With DFT (r2SCAN), we obtain for monoclinic Pt₄SSe₇ (space group Pm, no. 6) (remark: doubtful: it includes the strain energy of another functional's geometry) an enthalpy of formation of -0.42 eV/atom.
With RPBE, we obtain for the corundum-type V₂O₃(0001) surface (space group R3̄c, no. 167) (thickness t = 9.6 Å) a N(E) within ~0.2 eV of EF of 0.504 states/eV per atom, a spin polarisation of the electronic states near the Fermi level of 82.91 % and a largest single-site spin moment (m_max) of 1.725 Bohr magnetons.
With DFT-PBE, we obtain for the L10 FePt(110) surface (space group P4/mmm, no. 123) (thickness t = 9.5 Å) a N(E) within ~0.2 eV of EF of 0.895 states/eV per atom and a largest single-site spin moment (m_max) of 3.033 Bohr magnetons.
Calculations on a neutral V_Fe center in tetragonal FeNi₆Sb (space group P4/mmm, no. 123) (relative to the pure elements, supercell of 32 atoms) with MS2 (remark: doubtful: it includes the strain energy of another functional's geometry) yield an energy of formation of 1.78 eV.